Simulation summary

Cs2CaH2F2 [I4/mmm, tetragonal] | HSE06 | enthalpy of formation -1.87 eV/atom
VRh [Pm-3m] | RPA@PBEsol (remark: doubtful: it includes the strain energy of another functional's geometry) | enthalpy of formation -0.24 eV/atom
Rb3TlCl4 [I4/mmm, tetragonal] | r²SCAN | enthalpy of formation -1.97 eV/atom
HfZrTiSe4S2 [Cm, monoclinic] | HSE06+D3(BJ) | enthalpy of formation -1.55 eV/atom
Sc4SnN2S [P-6m2, hexagonal] | PET-MAD-S 1.6 (machine-learned potential) | enthalpy of formation -1.79 eV/atom
V2MoAu [P4/nmm, tetragonal] | MACE-MPA-0 (machine-learned potential) | enthalpy of formation -0.07 eV/atom
BaSrTiSe4 [P21/m] | PET-OMat-S (machine-learned potential) | enthalpy of formation -1.66 eV/atom
ordered In0.8Ga0.2As [I-4, tetragonal] | SCAN (remark: doubtful: it includes the strain energy of another functional's geometry) | enthalpy of formation -0.34 eV/atom
FrLiHgTeSe [C222_1, orthorhombic] | mBEEF | enthalpy of formation -0.94 eV/atom
Ba2Bi2O2S3 [C2/m, monoclinic] | LDA (remark: doubtful: it includes the strain energy of another functional's geometry) | enthalpy of formation -1.73 eV/atom
Cs3LaSc2S6 [Cm, monoclinic] | vdW-DF3-opt1 | enthalpy of formation -1.95 eV/atom
TaPt [P4/nmm, tetragonal] | optB88-vdW | enthalpy of formation -0.65 eV/atom
WPd2In [P4/mmm, tetragonal] | LDA | enthalpy of formation -0.17 eV/atom
NaC2N2Br [C2/m, monoclinic] | RPA@r²SCAN (remark: doubtful: it includes the strain energy of another functional's geometry) | enthalpy of formation 0.06 eV/atom
In4NP2As [P-4m2] | r²SCAN+rVV10 (remark: doubtful: it includes the strain energy of another functional's geometry) | enthalpy of formation -0.19 eV/atom
Mg2AlGa3O8 [R-3m] | r²SCAN | enthalpy of formation -2.59 eV/atom
Zr2TiCu [P4/mmm, tetragonal] | PBEsol | enthalpy of formation -0.08 eV/atom
AgRhS2 [R-3m, rhombohedral] | HSE06 | enthalpy of formation -0.57 eV/atom
MnCd3O4 [Pmmm, orthorhombic] | PBEsol (remark: not the ground state) | enthalpy of formation -1.08 eV/atom
SrLa3Zn2 [P4/mmm, tetragonal] | HSE06 (remark: doubtful: it includes the strain energy of another functional's geometry) | enthalpy of formation -0.19 eV/atom
CaYbCo4Ge4 [Cmmm, orthorhombic] | rev-vdW-DF2 | enthalpy of formation -0.54 eV/atom
LaCoSi2 [Cmcm] | r²SCAN | enthalpy of formation -0.71 eV/atom
Al4P3As [R3m] | PET-OMAD-S+D3(BJ) (machine-learned potential) | enthalpy of formation -0.47 eV/atom
Hf2Ta2CN3 [Cmmm, orthorhombic] | HSE06 (remark: doubtful: it includes the strain energy of another functional's geometry) | enthalpy of formation -1.24 eV/atom